Computed values

Within B3LYP-D4/C-PCM, the aqueous oxidation of the Si-Si bond of SiH(GeH3)2-SiH3 (a cluster model of SiGe) by peracetic acid (oxidation by a one-step mechanism, 1 mol dm⁻³ etchant, 3 explicit water molecules added) (remark: this method missed its lab check) is found to have a Gibbs free energy increase at 25 °C between the two points that define the ωB97M-V barrier of 109.0 kJ mol⁻¹. A Cl atom (in Cl2Zr; bonded to Zr; one of 2 alike) of reacted ZrCl4 (split into Cl2Zr (on Si) and 2 × Cl (on Si)) on unpassivated silicon (100) in the p(2×2) tilted-dimer structure (coverage = 0.85/nm2) was studied in HSE06 ΔSCF on r2SCAN+rVV10 geometries (remark: not checked against measurements; other products may be lower), where its Cl 2p3/2 binding energy minus that of Cl bonded to Zr in gaseous ZrCl4 equals -2.17 eV. Within ωB97M-V//ωB97X-D3(BJ), gaseous Mo(CO)2 (name: dicarbonylmolybdenum) is found to have a Mo 4d contribution to the orbital occupied by the extra electron at the optimized anion geometry of 77 %, an O 2p contribution to the orbital occupied by the extra electron at the optimized anion geometry of 11 %, a C 2p contribution to the orbital occupied by the extra electron at the optimized anion geometry of 11 % and a r_rms (added-electron orbital, anion at its optimized geometry) of 1.6 Å. Within ωB97M-V/SMD//B3LYP-D4, the aqueous cleavage of the Si-As bond of Si(OH)3-AsH2 (a cluster model of arsenic-doped silicon) by HF2⁻ (3 additional explicit H₂O, etchant at 1 mol L⁻¹, associative reaction path) (remark: this method missed its lab check; the change with temperature is unreliable) is found to have an effective activation Gibbs energy at 80 °C (maximum rise above the lowest preceding minimum, reactants included) of 67.4 kJ mol⁻¹ and a per-bond log10 TST rate (rate in s⁻¹) for 1 M etchant at T = 80 °C of 2.9. the reaction MoOCl4(g) + 4/3 (CH3)2NNH2(g) → Mo(s) + 4/3 CH3NCH2(g) + 2/3 N2(g) + 1/2 O2(g) + 4 HCl(g) was studied in rev-vdW-DF2 (remark: this method missed its lab check, putting depositions too far uphill), where its electronic contribution to the reaction energy equals 3.96 eV, its reaction free energy at 200 °C with each gas at 1 bar equals 0.57 eV, its reaction free energy at 300 °C with each gas at 1 bar equals -0.02 eV and its reaction free energy at 400 °C with each gas at 1 bar equals -0.62 eV. Within HSE06 hybrid DFT, F on O's site in amorphous In-Ga-Zn oxide (In:Ga:Zn = 1:2:1) (at an O site originally bonded to Ga at 1.84 Å, Ga at 1.93 Å, In at 2.10 Å, Zn at 2.30 Å) (remark: a learned potential made the glass; not checked against measurements; one site in one model) is found to have a ΔE_rxn of O vacancy filling (½F2 reference, charge 0 → +1, EF = EC, negative when favored) of -3.59 eV and a ΔE_rxn of O vacancy filling (½F2 reference, charge +2 → +1, EF = EC, negative when favored) of -4.33 eV. The reaction SiH3(NSi2H6) → SiH3* + NSi2H6* on bare TiN(100) surface (1.16 nm² of surface per supercell) was studied in optB88-vdW//r2SCAN+rVV10 (remark: r2SCAN+rVV10 missed its lab check on barriers; from a constrained structure, not a true saddle), where its activation energy from the adsorbed state equals 0.00 eV and its TS energy relative to separated reactants equals -1.60 eV. Within r2SCAN + T-matrix and Boltzmann transport, substitutional Mn on the Si site in beta-Si3N4 (defect charge -2, spin moment 5 μB, concentration 1·10²⁰ cm⁻³, neglecting scattering by free electrons and holes) (remark: this method missed its lab check on dopants that give free carriers; leaves out scattering by the defect's spin or reorientation; this method makes the pure crystal's conductivity far too high) is found to have a mean phonon-defect scattering rate at 2 THz (mass perturbation only) of 0.13 ns⁻¹, a mean phonon-defect scattering rate at 3 THz (mass perturbation only) of 0.96 ns⁻¹, a mean phonon-defect scattering rate at 4 THz (mass perturbation only) of 2.7 ns⁻¹, a mean phonon-defect scattering rate at 6 THz (mass perturbation only) of 26 ns⁻¹, a mean phonon-defect scattering rate at 8 THz (mass perturbation only) of 44 ns⁻¹ and a mean phonon-defect scattering rate at 12 THz (mass perturbation only) of 33 ns⁻¹. Within ωB97X-D3(BJ), gaseous MoCpCl(CO)2⁻ (doublet, anion of: dicarbonylchloro(cyclopentadienyl)molybdenum) is found to have a shortest centre–ligand Mo–C bond distance of 1.925 Å, a longest Mo(center)–C(ligand) distance of 2.406 Å, an internuclear separation R(Mo–Cl) of 2.439 Å, an angle between two Mo–C bonds of 78 °, a C–Mo–Cl valence angle of 100 ° and a ∠(C–Mo–Cp_cent) of 125 °. Within DFT-LDA, antipolar orthorhombic (Pbca) Hf0.5Zr0.5O2 with Er on 12.5% of the cation sites and compensating vacancies on 3.12% of the O sites (stress-free, one quasi-random Hf14Zr14Er4O62 cell) (remark: not checked against measurements) is found to have a shortest lattice parameter of the pseudocubic cell of 5.015 Å, an intermediate pseudocubic lattice parameter of 5.072 Å and a longest cell edge in the pseudocubic setting of 5.199 Å. Within B2GP-PLYP-D3(BJ)//ωB97X-D3(BJ), gaseous RuF2⁺ (quartet, cation of: ruthenium difluoride) (remark: the doublet is spin-contaminated, so the true gap may differ much) is found to have an electronic spin-state splitting E_doublet − E_quartet of 0.51 eV. Within DFT (PBEsol), a single Mo adatom on W(110) with Si in a quarter of its top layer (remark: not checked against measurements; the added element's arrangement is assumed) is found to have an Ed (hopping, easiest direction) of 1.192 eV and a surface exchange barrier of 0.626 eV. An In atom (bonded to 6 O; 3.40 Å from the defect) at interstitial H (charge -1; as H on metal; nearest metals In at 1.8 Å, In at 2.0 Å, In at 2.2 Å, In at 3.0 Å and In at 3.4 Å) in non-crystalline In2O3 was studied in r2SCAN meta-GGA (remark: such values missed their lab check, which had only other elements; a learned potential made the glass; usually not the lowest form at this charge; includes a lasting rearrangement of the glass), where its ¹¹⁵In quadrupolar coupling constant C_Q equals -155 MHz and its electric field gradient asymmetry parameter equals 0.26. Within rev-vdW-DF2//r2SCAN+rVV10, aniline adsorbed on α-cristobalite SiO2(101) with 4.9 Si-H per nm² (1.63 nm² cell) (remark: not checked against measurements) is found to have an adsorption energy of the intact molecule, negative when bound of -0.42 eV. Within PBE0-D3(BJ) on r2SCAN+rVV10 geometries, the reaction Si-O + H2S → Si-SH + H-O of one molecule with one Si-O bond in organosilica glass (SiCOH) with Si:CH3 = 3:2 (model composition Si27C18O45H54) (local geometry of one 1.64 Å bond selected for low product-state energy: target Si linked to 3 O and 1 C, outgoing O to 2 Si with a bridging angle of 134°) (remark: barely checked against measurements; the glass is a bond-switching model; probably about 0.2 eV too low, to judge by coupled cluster on molecules; includes a lasting rearrangement of the glass) is found to have a ΔE‡ (relative to the separated gas molecule and glass) of 1.86 eV. GaN (wurtzite), O content 6.25% of anion sites, compensating cation vacancies 2.08% of cation sites (unstressed, Ga47N45O3 simulation cell, collective (uniform) polarization switching through a layered hexagonal intermediate structure) was studied in DFT-LDA (remark: not checked against measurements), where its polarization reversal barrier equals 446.1 meV per formula unit and its ΔE between final and initial polarization states, E_final − E_initial, with dopants kept on their original sites equals 0.0 meV per formula unit.